Simulation summary

Q: What does PBEsol give for MnFe2Ni2 in P4/mmm, No. 123 (remark: doubtful: it relaxed to a cell whose proportions differ from the given one's by over 8%)?
A: The min. optical phonon freq. at Γ (imag. as negative) is 74.62 1/cm.

Q: What does optB88-vdW give for BaPbCl4 in P4/mmm, No. 123?
A: The min. optical phonon freq. at Γ (imag. as negative) is 41.20 1/cm.